Relaxed structures from a DFT study of interstitial H at the Si core of the 30° Shockley partial in SiC (F-43m)

They can include metastable forms and reference structures, such as a clean host or a free molecule. Learned potentials proposed many of the starting structures, and made any amorphous part.

The defect in the dipole's cell (C288HSi288, charge +1), relaxed in r2SCAN:
577
Lattice="16.4965 -15.1155 0.7512 15.6266 15.1155 -0.6638 0 0 12.3218" pbc="T T T"
C 9.611 7.225 -0.265
Si 20.339 5.35 -0.17
C 20.322 7.226 -0.173
Si 11.409 7.848 -0.181
Si 22.092 7.861 -0.228
C 11.429 9.746 -0.155
Si 13.271 2.824 -0.092
C 13.223 4.709 -0.14
C 18.571 4.715 -0.127
Si 15.003 5.337 -0.121
C 14.988 7.223 -0.128
Si 16.768 7.851 -0.126
C 16.773 9.737 -0.099
Si 13.228 10.369 -0.098
Si 18.551 10.362 -0.12
C 18.571 12.247 -0.068
Si 11.665 0.299 0.039
C 13.277 12.262 -0.025
Si 15.077 12.898 -0.012
C 9.973 -0.364 0.115
Si 9.987 -2.253 0.229
Si 20.615 -2.174 0.18
C 22.531 -5.328 0.321
Si 8.253 -4.816 0.367
Si 24.352 -4.755 0.443
C 8.273 -2.996 0.361
C 6.463 -5.392 0.454
Si 4.708 -2.234 0.549
C 24.493 -2.868 0.574
Si 26.265 -2.187 0.749
C 4.737 -0.337 0.66
Si 3.05 0.319 0.747
C 31.688 -0.321 0.848
Si 29.936 0.319 0.903
C 3.238 2.211 0.916
C 26.327 -0.295 0.972
Si 5.059 2.818 0.976
Si 26.527 2.895 1.137
C 5.099 4.713 1.06
C 24.756 2.34 1.249
C 26.546 4.764 1.169
Si 6.904 5.313 1.192
C 7.369 -0.503 1.26
C 8.785 2.144 1.318
C 10.526 4.698 1.332
Si 22.995 5.389 1.284
C 22.983 7.255 1.294
Si 8.72 7.845 1.263
Si 10.565 2.806 1.385
Si 21.269 2.849 1.393
C 15.902 4.711 1.426
C 21.235 4.729 1.36
Si 12.315 5.33 1.384
Si 17.675 5.342 1.414
C 12.307 7.222 1.372
C 17.658 7.224 1.408
Si 14.095 7.85 1.411
Si 19.432 7.852 1.379
C 14.11 9.741 1.441
C 19.431 9.731 1.401
C 23.102 -0.322 1.461
Si 19.591 0.326 1.543
C 14.178 2.195 1.471
C 19.514 2.207 1.457
Si 15.947 2.827 1.47
Si 15.897 10.369 1.453
C 15.939 12.26 1.516
Si 17.726 12.895 1.501
C 12.523 -0.326 1.617
C 17.841 -0.317 1.575
Si 9 0.267 1.571
Si 14.275 0.31 1.579
Si 24.742 0.522 1.588
C 14.403 -12.902 1.695
Si 16.188 -12.272 1.674
C 16.232 -10.381 1.732
Si 18.019 -9.755 1.744
Si 16.217 -4.719 1.737
C 16.17 -2.834 1.684
C 21.566 -2.822 1.748
Si 12.606 -2.211 1.704
Si 17.935 -2.201 1.679
Si 12.692 -9.736 1.78
C 12.691 -7.857 1.797
C 18.033 -7.863 1.765
Si 14.465 -7.232 1.766
Si 19.82 -7.24 1.802
C 14.446 -5.348 1.752
C 19.814 -5.345 1.779
Si 10.887 -4.735 1.816
Si 21.6 -4.716 1.831
C 10.853 -2.854 1.78
Si 7.359 -2.304 1.841
Si 23.342 -2.158 1.831
C 23.419 -7.889 1.923
Si 9.136 -7.247 1.896
C 9.124 -5.38 1.909
C 25.242 -5.369 2.005
Si 5.577 -4.763 2.01
C 5.59 -2.892 2.039
Si 27.049 -4.746 2.14
Si 5.799 0.272 2.116
C 27.127 -2.851 2.25
Si 28.923 -2.219 2.293
C 2.193 -0.325 2.28
Si 0.447 0.316 2.332
C 29.042 -0.323 2.426
Si 27.313 0.327 2.517
C 5.989 2.153 2.506
C 27.382 2.225 2.648
Si 25.662 5.386 2.731
Si 7.816 2.741 2.782
Si 23.893 2.947 2.817
C 7.814 4.661 2.769
C 23.877 4.798 2.811
Si 9.61 5.309 2.849
C 9.616 7.213 2.824
C 22.165 2.221 2.928
C 13.219 4.705 2.941
Si 20.341 5.352 2.908
C 20.323 7.231 2.906
Si 11.411 7.843 2.905
Si 22.094 7.868 2.851
C 11.433 9.739 2.936
Si 22.224 0.332 3.021
C 11.481 2.182 2.967
C 16.853 2.199 3.019
Si 13.263 2.818 2.99
Si 18.614 2.836 2.992
C 18.573 4.717 2.952
Si 15.001 5.336 2.96
C 14.988 7.223 2.953
Si 16.77 7.852 2.954
C 16.779 9.741 2.981
Si 13.229 10.367 2.989
Si 18.561 10.368 2.96
C 18.603 12.259 3.011
C 15.188 -0.32 3.123
C 20.486 -0.309 3.102
Si 11.582 0.3 3.132
Si 16.938 0.315 3.102
C 13.282 12.259 3.07
Si 15.073 12.897 3.077
C 17.061 -12.904 3.204
Si 18.858 -12.275 3.215
C 13.508 -2.841 3.243
C 18.853 -2.831 3.24
Si 15.266 -2.205 3.212
C 9.789 -0.344 3.216
Si 13.534 -12.264 3.255
C 13.568 -10.375 3.304
C 18.906 -10.383 3.285
Si 20.702 -9.765 3.34
Si 15.348 -9.749 3.282
C 15.355 -7.861 3.302
Si 11.802 -7.235 3.35
Si 17.135 -7.235 3.302
C 11.785 -5.358 3.341
C 17.121 -5.346 3.286
Si 13.55 -4.723 3.293
Si 18.9 -4.72 3.301
Si 9.942 -2.22 3.313
Si 20.625 -2.192 3.252
C 10.032 -7.867 3.409
C 20.722 -7.865 3.356
Si 22.518 -7.244 3.434
C 22.525 -5.331 3.4
C 24.343 -2.759 3.432
C 6.456 -5.374 3.534
Si 8.217 -4.736 3.453
Si 24.325 -4.692 3.487
C 8.179 -2.819 3.453
Si 4.77 -2.243 3.626
C 4.949 -0.349 3.716
Si 26.198 -2.187 3.759
Si 3.15 0.303 3.81
C 31.662 -0.323 3.937
Si 29.917 0.32 3.996
Si 24.778 0.526 3.953
C 3.262 2.198 3.99
Si 5.074 2.808 4.049
C 26.424 -0.318 4.054
C 5.105 4.708 4.133
Si 26.54 2.904 4.222
C 24.782 2.339 4.336
C 26.551 4.77 4.25
Si 6.907 5.314 4.269
Si 8.712 7.864 4.331
C 8.751 2.125 4.418
C 10.52 4.687 4.417
C 21.233 4.731 4.438
Si 22.992 5.393 4.368
C 22.982 7.257 4.373
C 14.18 2.194 4.548
C 19.509 2.208 4.534
Si 10.552 2.791 4.474
Si 15.948 2.827 4.547
Si 21.264 2.851 4.47
C 15.903 4.711 4.506
Si 12.312 5.324 4.467
Si 17.675 5.341 4.493
C 12.306 7.217 4.456
C 17.657 7.223 4.488
Si 14.096 7.846 4.492
Si 19.431 7.851 4.459
C 14.112 9.737 4.523
C 19.429 9.729 4.485
Si 15.899 10.368 4.534
C 23.195 -0.276 4.578
Si 14.278 0.309 4.639
Si 19.581 0.325 4.623
C 15.944 12.258 4.594
Si 17.729 12.896 4.574
C 12.529 -0.329 4.664
C 17.832 -0.316 4.657
C 14.397 -12.901 4.777
Si 16.184 -12.27 4.756
C 16.23 -10.38 4.813
Si 18.017 -9.752 4.824
C 18.032 -7.86 4.846
Si 14.465 -7.231 4.847
C 14.445 -5.347 4.835
Si 16.216 -4.719 4.818
C 10.854 -2.859 4.835
C 16.167 -2.834 4.765
C 21.572 -2.809 4.832
Si 12.605 -2.213 4.771
Si 17.931 -2.201 4.755
Si 8.927 0.259 4.823
Si 12.695 -9.733 4.862
C 12.692 -7.855 4.88
Si 19.82 -7.237 4.881
C 19.814 -5.341 4.86
Si 10.887 -4.738 4.882
Si 21.602 -4.707 4.907
Si 23.361 -2.141 4.869
C 23.418 -7.887 5.001
Si 9.136 -7.249 4.957
C 9.125 -5.384 4.955
C 25.225 -5.336 5.061
Si 5.574 -4.768 5.102
Si 7.337 -2.297 5.103
Si 27.032 -4.734 5.214
C 5.578 -2.901 5.152
C 27.07 -2.839 5.305
C 2.206 -0.323 5.325
Si 28.89 -2.21 5.366
Si 0.456 0.316 5.389
Si 5.721 0.29 5.369
C 29.011 -0.316 5.525
Si 27.258 0.339 5.608
C 5.957 2.178 5.605
C 7.34 -0.49 5.683
C 27.379 2.23 5.733
Si 25.657 5.391 5.81
Si 7.798 2.757 5.873
Si 23.894 2.912 5.884
C 7.808 4.671 5.851
C 23.88 4.78 5.886
Si 9.606 5.317 5.928
C 9.611 7.227 5.897
Si 22.092 7.862 5.931
C 11.499 2.183 6.046
C 22.156 2.233 6.002
C 13.224 4.708 6.022
C 18.57 4.717 6.032
Si 15.004 5.336 6.04
Si 20.337 5.352 5.986
C 14.989 7.222 6.034
C 20.321 7.228 5.986
Si 11.408 7.849 5.982
Si 16.769 7.85 6.035
C 11.426 9.746 6.009
Si 18.552 10.362 6.041
Si 22.245 0.356 6.072
C 16.849 2.198 6.099
Si 13.271 2.823 6.069
Si 18.61 2.836 6.069
C 16.775 9.736 6.063
Si 13.225 10.368 6.065
C 18.573 12.247 6.095
C 13.272 12.26 6.138
C 15.169 -0.32 6.205
C 20.494 -0.299 6.164
Si 11.666 0.298 6.201
Si 16.925 0.314 6.179
Si 15.074 12.898 6.152
C 17.065 -12.904 6.278
Si 13.531 -12.264 6.339
Si 18.862 -12.276 6.289
C 13.496 -2.837 6.323
C 18.847 -2.829 6.316
Si 15.256 -2.204 6.29
Si 20.614 -2.181 6.312
C 9.974 -0.364 6.276
C 13.568 -10.376 6.386
C 18.908 -10.384 6.36
Si 20.704 -9.769 6.416
Si 15.348 -9.749 6.363
C 15.356 -7.861 6.383
C 20.722 -7.868 6.435
Si 11.798 -7.231 6.43
Si 17.135 -7.235 6.382
C 11.776 -5.351 6.422
C 17.12 -5.346 6.366
Si 13.544 -4.721 6.373
Si 18.897 -4.718 6.379
Si 9.987 -2.253 6.389
C 10.023 -7.853 6.49
Si 22.516 -7.245 6.512
C 22.52 -5.331 6.479
Si 8.253 -4.815 6.527
C 8.273 -2.995 6.522
C 24.326 -2.763 6.487
C 6.463 -5.391 6.614
Si 24.316 -4.689 6.556
Si 4.709 -2.234 6.711
Si 26.158 -2.173 6.827
C 4.737 -0.337 6.822
Si 3.051 0.319 6.908
C 31.686 -0.321 7.01
C 26.306 -0.286 7.118
Si 29.934 0.318 7.063
C 3.238 2.211 7.077
Si 5.059 2.819 7.137
C 5.099 4.714 7.221
Si 26.526 2.899 7.295
C 26.545 4.767 7.329
C 7.369 -0.503 7.421
C 24.75 2.352 7.409
Si 6.905 5.315 7.353
Si 22.993 5.394 7.442
Si 8.71 7.868 7.409
C 8.785 2.144 7.479
Si 10.566 2.807 7.546
Si 21.26 2.863 7.541
C 10.526 4.7 7.493
C 21.232 4.737 7.517
Si 12.315 5.331 7.546
C 12.307 7.224 7.534
C 22.983 7.258 7.454
Si 19.433 7.852 7.54
C 23.079 -0.292 7.622
C 14.179 2.194 7.632
C 19.509 2.212 7.613
Si 15.948 2.826 7.63
C 15.903 4.71 7.587
Si 17.676 5.341 7.574
C 17.659 7.223 7.569
Si 14.096 7.85 7.572
C 14.109 9.74 7.602
C 19.432 9.731 7.562
Si 15.897 10.369 7.614
C 17.833 -0.316 7.731
Si 9.001 0.267 7.732
Si 14.275 0.309 7.739
Si 19.578 0.332 7.685
Si 24.73 0.535 7.729
C 15.938 12.259 7.677
Si 17.725 12.895 7.662
Si 16.188 -12.272 7.835
C 16.161 -2.835 7.841
Si 17.919 -2.199 7.825
C 12.523 -0.326 7.779
C 14.403 -12.902 7.856
C 16.232 -10.382 7.893
Si 18.018 -9.756 7.904
Si 12.691 -9.736 7.94
C 18.031 -7.864 7.926
Si 14.464 -7.232 7.926
C 14.444 -5.348 7.913
C 19.808 -5.345 7.94
Si 16.215 -4.721 7.896
C 10.854 -2.854 7.941
C 21.538 -2.817 7.903
Si 12.606 -2.211 7.865
Si 23.302 -2.138 7.872
C 12.69 -7.856 7.958
Si 19.818 -7.241 7.961
Si 10.887 -4.735 7.977
Si 21.59 -4.716 7.983
Si 7.36 -2.304 8.003
C 23.416 -7.885 8.082
Si 9.136 -7.246 8.057
C 9.124 -5.379 8.07
C 25.219 -5.328 8.139
Si 5.577 -4.763 8.171
C 5.591 -2.892 8.2
Si 27.029 -4.729 8.288
Si 5.799 0.273 8.277
C 27.061 -2.833 8.371
Si 28.89 -2.216 8.436
C 2.192 -0.326 8.441
Si 0.446 0.316 8.492
C 29.03 -0.322 8.583
Si 27.301 0.328 8.666
C 5.99 2.154 8.667
C 27.377 2.225 8.806
Si 7.817 2.742 8.943
C 7.814 4.663 8.929
Si 25.662 5.389 8.891
Si 23.888 2.96 8.974
C 23.875 4.805 8.971
Si 9.608 5.316 9.005
C 9.611 7.227 8.975
Si 22.095 7.869 9.012
Si 22.183 0.384 9.138
C 11.482 2.182 9.128
C 22.151 2.25 9.08
C 13.22 4.706 9.102
C 18.573 4.717 9.113
Si 15.002 5.335 9.121
Si 20.341 5.354 9.069
C 14.989 7.223 9.113
C 20.324 7.232 9.068
Si 11.408 7.852 9.06
Si 16.771 7.852 9.115
C 16.78 9.74 9.142
C 11.423 9.751 9.087
Si 13.222 10.37 9.144
Si 18.561 10.367 9.121
C 16.854 2.199 9.18
Si 13.264 2.818 9.151
Si 18.613 2.837 9.152
C 13.264 12.263 9.217
C 18.603 12.258 9.172
Si 15.065 12.898 9.231
C 15.187 -0.321 9.284
C 20.465 -0.297 9.253
Si 11.583 0.301 9.293
Si 16.936 0.315 9.262
C 17.061 -12.904 9.365
Si 13.531 -12.264 9.415
Si 18.858 -12.276 9.376
C 18.906 -10.383 9.446
Si 15.347 -9.75 9.443
C 17.117 -5.348 9.447
C 13.508 -2.841 9.404
C 18.822 -2.834 9.393
Si 15.264 -2.205 9.373
Si 20.558 -2.178 9.365
C 9.79 -0.344 9.377
C 13.567 -10.376 9.465
Si 20.702 -9.766 9.501
C 15.354 -7.861 9.463
C 20.721 -7.865 9.517
Si 11.802 -7.235 9.51
Si 17.133 -7.237 9.462
C 11.785 -5.358 9.502
Si 13.55 -4.724 9.454
Si 18.893 -4.724 9.46
Si 9.943 -2.22 9.475
C 10.032 -7.865 9.57
Si 22.515 -7.247 9.593
C 22.518 -5.329 9.557
Si 8.218 -4.735 9.614
Si 24.31 -4.694 9.638
C 8.18 -2.818 9.614
C 24.323 -2.749 9.553
C 6.456 -5.374 9.696
Si 4.77 -2.243 9.786
Si 26.194 -2.169 9.912
C 4.949 -0.349 9.877
Si 3.149 0.303 9.97
C 31.658 -0.322 10.095
Si 24.776 0.541 10.086
C 26.412 -0.311 10.215
Si 29.912 0.32 10.153
C 3.262 2.199 10.15
Si 5.074 2.808 10.21
C 5.105 4.709 10.293
Si 26.537 2.904 10.381
C 26.549 4.769 10.411
Si 6.907 5.313 10.429
C 24.774 2.342 10.493
Si 22.992 5.394 10.532
C 22.982 7.257 10.536
Si 8.712 7.863 10.487
Si 23.096 -2.013 10.644
C 8.751 2.125 10.578
Si 10.552 2.793 10.633
Si 21.261 2.856 10.637
C 10.519 4.69 10.575
C 21.233 4.733 10.602
Si 12.312 5.327 10.626
C 12.304 7.221 10.612
Si 19.432 7.85 10.621
C 19.429 9.728 10.646
C 23.153 -0.216 10.694
C 14.181 2.194 10.709
C 19.509 2.209 10.698
Si 15.949 2.826 10.71
C 15.904 4.71 10.667
Si 17.676 5.341 10.655
C 17.658 7.223 10.65
Si 14.095 7.848 10.651
C 14.109 9.74 10.679
Si 15.897 10.369 10.692
C 15.94 12.259 10.75
Si 17.727 12.896 10.732
C 12.53 -0.329 10.826
C 17.831 -0.316 10.821
Si 14.279 0.309 10.802
Si 19.574 0.33 10.788
C 14.395 -12.901 10.937
Si 16.182 -12.27 10.916
C 16.166 -2.834 10.929
Si 12.606 -2.213 10.933
Si 17.925 -2.199 10.923
C 16.229 -10.38 10.974
Si 18.016 -9.752 10.985
Si 12.694 -9.734 11.022
C 12.691 -7.855 11.041
C 18.032 -7.86 11.007
Si 14.465 -7.231 11.009
Si 19.819 -7.239 11.043
C 14.445 -5.347 10.996
C 19.815 -5.34 11.022
Si 10.888 -4.738 11.044
Si 16.216 -4.72 10.981
C 10.855 -2.859 10.996
C 21.507 -2.81 10.967
Si 8.928 0.26 10.984
Si 9.136 -7.249 11.119
C 9.125 -5.384 11.116
Si 21.603 -4.723 11.066
C 23.418 -7.886 11.161
C 25.223 -5.327 11.219
Si 5.574 -4.768 11.263
C 5.578 -2.901 11.313
Si 7.337 -2.297 11.264
Si 27.034 -4.729 11.373
C 27.065 -2.83 11.468
Si 28.893 -2.207 11.522
C 2.204 -0.323 11.485
Si 0.454 0.316 11.548
Si 5.721 0.29 11.53
C 29.009 -0.314 11.684
C 7.34 -0.49 11.844
Si 27.257 0.338 11.773
C 5.957 2.178 11.766
H 24.36 -2.467 11.873
C 27.376 2.229 11.893
Si 7.797 2.756 12.034
C 7.808 4.671 12.011
C 23.881 4.776 12.048
Si 25.657 5.389 11.972
Si 23.897 2.908 12.051
Si 9.607 5.316 12.086
C 11.499 2.184 12.206
C 22.16 2.225 12.167
Si 18.612 2.835 12.236
C 20.496 -0.3 12.33
Si 16.928 0.314 12.347
Si 22.24 0.35 12.259
C 16.851 2.198 12.262
C 17.064 -12.904 12.438
Si 18.862 -12.276 12.45
C 15.171 -0.32 12.368
Si 13.53 -12.265 12.499
C 13.567 -10.377 12.547
C 18.908 -10.384 12.52
Si 15.347 -9.749 12.524
C 15.356 -7.861 12.544
Si 17.136 -7.235 12.544
C 17.122 -5.346 12.528
Si 13.545 -4.721 12.535
Si 18.9 -4.719 12.545
C 13.498 -2.837 12.486
C 18.854 -2.829 12.482
Si 15.259 -2.204 12.456
Si 20.704 -9.77 12.578
C 20.723 -7.868 12.596
Si 11.798 -7.231 12.592
C 11.776 -5.352 12.583
C 10.023 -7.854 12.651
Si 22.518 -7.25 12.675
